Calculated properties

formula & method & work of separation [J/m²] & shortest distance across [Å] & interface dipole [eV] \\
\hline
I-42d CuGaSe2(110) on P-3m1 CaMg2Sb2(0001) & r²SCAN+rVV10 & 0.72 & 2.50 & 1.26 \\